Computed values

orthorhombic YAlO3(001) on a bcc W(110) substrate | r²SCAN+rVV10 (remark: an idealized interface; this method failed its lab check) | high-frequency (clamped-ion) inverse interface capacitance: -0.7 m²/F | added EOT (electronic response only): -0.3 Å
fluorite CaF2(111) on a ML HfSe2 substrate | r²SCAN+rVV10 (remark: an idealized interface; this method failed its lab check) | high-frequency (clamped-ion) inverse interface capacitance: 8.8 m²/F | added EOT (electronic response only): 3.0 Å